Zn4SbPN6 (Cm) by DFT (PBEsol) → V/N 11.6 A^3/atom
triclinic Zn3As2O8 (P-1) by HSE06 hybrid DFT (remark: doubtful: it includes the strain energy of another functional's geometry) → E_f -1.44 eV atom⁻¹
C14 Laves phase TaCo2, Hf_Co defect (site 1 of 2), 1-in-24 replacement by DFT (PBEsol) → near-Fermi-level density of states (DOS, window half-width ≈ 0.4 eV) 1.335 states/eV per atom, spin polarization ratio near the Fermi energy -4.48 %, maximum local spin moment 0.731 Bohr magnetons
monoclinic Au4Cu (C2/m), V_Cu (q = 0) defect, calculated in a cell of 30 atoms by r2SCAN meta-GGA → average outward movement of the atoms coordinating the defect site -0.013 angstrom, max. displacement of host atoms 0.046 angstrom
BaVS3, slab model of the (110) surface, thickness of about 11 Å, with substitution of the outermost S by Te by r2SCAN meta-GGA → magnetic moment 0.16 Bohr magnetons per atom
orthorhombic ZrNiBi (Cmcm), freestanding sheet, 1L by HSE06+D3(BJ) (remark: doubtful) → work function 4.26 eV
Cs3H2F (Immm), (001) surface, 13.0 Å film by HISS+SOC → computed bandgap 3.28 eV
monoclinic KLaSiSe4 (P21), V_Se (q = 0) defect (site 1 of 4), 28-atom cell, chemical potentials of the pure elements by HSE06 hybrid DFT → ΔE_f 2.36 eV
monoclinic Ga8P3As5 (P2), V_P (q = 0) defect (site 2 of 2), calculated in a cell of 32 atoms by r2SCAN meta-GGA → computed E_gap (HOMO-LUMO) 0.000 eV
In6P2AsSb3 (Pm), neutral Sb-on-In antisite (site 6 of 6), 24-atom cell, from the pure elements by N12 (remark: doubtful: it includes the strain energy of another functional's geometry) → ΔE_f 1.10 eV
monoclinic Hf2TiTe6 (C2/m), freestanding sheet, 1L by rVV10 → work function 4.92 eV
Ba3Au4Al4 (I-42m), neutral Al vacancy, 33-atom cell by HSE06 hybrid DFT → near-Fermi-level density of states (DOS, window half-width ≈ 0.4 eV) 0.505 states/eV per atom
tetragonal Cr2B, Ga_B defect, 1-in-8 replacement by DFT (PBEsol) → near-Fermi-level density of states (DOS, window half-width ≈ 0.4 eV) 0.875 states/eV per atom
In4AlAs3Sb2 (R3m), Se substituting for Sb (next to 4 In), 1 in 8 by HSE06 hybrid DFT → ΔE_sub -0.33 eV
tetragonal H4NI by DFT-LDA → B_0 17 GPa; vs experimental value: H4NI (8-coordinate, Pm-3m): bulk modulus = 18.8 GPa (8-coordinate polymorph)
monoclinic Mg2Cd2STe3 (Cm), (010) face, 4.4 Å thick film by HSE06 hybrid DFT → ionization energy 6.36 eV
orthorhombic LiCe2O3H (Immm), (100) face, 5.2 Å thick film by BEEF-vdW → magnetic moment 0.25 Bohr magnetons per atom
Cd4ZnS5 (R3m) by Stillinger-Weber (force field) → elastic stiffness constant C44 36.78 GPa, Voigt-Reuss-Hill Poisson ratio ν_VRH 0.251, v_L (polycrystal) 5.103 km/s, isotropic aggregate V_S 2.942 km/s, elastic-constant Debye temperature T_D 338.6 K
Zr6Fe7 (R-3m), (10-11) surface, 12.7 Å film by DFT (PBEsol) → work function 3.57 eV
monoclinic Ca2HfZrSb4 (P2/m), Sb_Hf (q = 0) defect, calculated in a cell of 32 atoms by r2SCAN meta-GGA → average outward movement of the atoms coordinating the defect site 0.080 angstrom, max. displacement of host atoms 0.096 angstrom
monoclinic TiNbSi4 (C2/m), (001) face, 14.3 Å thick film by HSEsol → work function 4.45 eV
monoclinic Pt3TeS5 (Cm), freestanding sheet, 2 ML by DFT-LDA (remark: doubtful) → conduction band minimum below the vacuum level 4.51 eV
tetragonal ZrTa2Si2 (P4/mbm) by r2SCAN meta-GGA → cell length a 6.877 angstrom, cell parameter along the c axis 3.486 angstrom
γ-PdCl2 (P21/c), sheet, 2 layers by rev-vdW-DF2 → conduction band minimum below the vacuum level 5.87 eV
trigonal WCuAl (P3112) by r2SCAN+SOC (remark: doubtful: it includes the strain energy of another functional's geometry) → E_f 0.23 eV atom⁻¹
orthorhombic BaSr5Sn2Te8 (Amm2) by HSE06 hybrid DFT → average nearest-neighbor distance around Sr (CN = 6) 3.353 angstrom
rhombohedral La2FeSnO6 (R-3), (11-20) face, 11.6 Å thick film by HSE06 hybrid DFT (remark: not the ground state) → computed bandgap 2.62 eV
Au3Sn4 (C2/m), (100) surface, 11.3 Å film by SevenNet-l3i5 (machine-learned potential) → surface energy σ 0.46 J m⁻²
monoclinic CsIBr (Cm) by DFT (PBEsol) → E_f -1.34 eV atom⁻¹
Sn2S3, sheet by HISS → conduction band minimum below the vacuum level 4.34 eV
Ge7S3Se2Te2 (Cm), neutral Se-on-Ge antisite (site 5 of 7), 42-atom cell, from the pure elements by MACE-MPA-0 (machine-learned potential) → ΔE_f 0.14 eV
tetragonal UIr2Ge2 (P4/nmm) by HSE06 hybrid DFT (remark: not the ground state) → magnetic moment 0.49 Bohr magnetons per atom